Computed values

Formula  Symmetry  Case  Functional  Remark  Surface energy σ [J m⁻²]
TlGaSe2  I4/mcm  (100) surface, 11.9 Å film  PBEsol  -  0.20
U<sub>2</sub>Ru<sub>2</sub>Sn(100)  No. 127  7.5 Å thin film  r2SCAN  -  1.68
YCrO<sub>4</sub>(110)  No. 141  10.0 Å thin film  r2SCAN  -  0.82
Ba<sub>2</sub>IrO<sub>6</sub>(110)  No. 225  8.6 Å thin film  PBEsol  -  0.39
V2CSn MAX phase  P63/mmc  (11-20) surface, 4.6 Å film  r²SCAN+D3(BJ)-ATM+SOC  doubtful: it includes the strain energy of another functional's geometry  2.35
Au<sub>2</sub>Cu<sub>3</sub>InSn<sub>6</sub>(10-10)  No. 164  7.4 Å thin film  PBEsol  -  0.69
PbSnS<sub>2</sub>(010)  No. 12  12.3 Å thin film  MACE-MPA-0 (machine-learned potential)  doubtful: the cells may differ in a second way, such as a distortion that only some of them made, so their differences needn't come from the stated change  0.15
Y<sub>4</sub>CuZn<sub>2</sub>Ga(11-20)  No. 166  4.9 Å thin film  r2SCAN  -  1.16